clean Mo(110), surface Mo atom (bonded to 10 Mo, and to C of the adsorbate; 0.1 Å above the adsorbate-free surface's top heavy atom; one of 2 alike) beside intact adsorbed 3-hexyne, coverage 0.89 per nm²
functional: r²SCAN ΔSCF on r²SCAN+rVV10 geometries
remark: its lab check passed, but had no case like this
binding energy of the Mo 3d5/2 photoemission line (zero at the Fermi level, calibrated using one measured line): 227.86 eV
Mo 3d5/2 binding energy shift relative to the substrate peak: -0.03 eV
initial-state Mo 3d5/2 chemical shift referenced to the substrate signal: 0.05 eV
final-state component of the Mo 3d5/2 CLS (referenced to the substrate line): -0.08 eV